HSE06 on r²SCAN geometries predicts that an O atom (bonded to 2 Ga and 1 Zn; 1.97 Å from the defect) at an O vacancy (charge +2; the missing O was bonded to 1 Ga and 2 Zn; nearest metals Zn at 2.3 Å, Zn at 2.4 Å, Zn at 2.9 Å, Ga at 3.0 Å and Ga at 3.1 Å) in non-crystalline In–Ga–Zn oxide with [In]:[Ga]:[Zn] = 1:3:6 (remark: such values missed their lab check; a learned potential made the glass; includes a lasting rearrangement of the glass) has a ¹⁷O quadrupolar coupling constant C_Q of 4.08 MHz.
RPBE//rev-vdW-DF2 predicts that Ru(Me-amd) adsorbed on Al/Ru-terminated RuAl(110) (Me-amd: N,N'-dimethylacetamidinate) (remark: the same calculation in rev-vdW-DF2 missed its lab check) has a formation energy w.r.t. Ru(s) + CH4(g) + NH3(g) + H2(g) of 5.68 eV.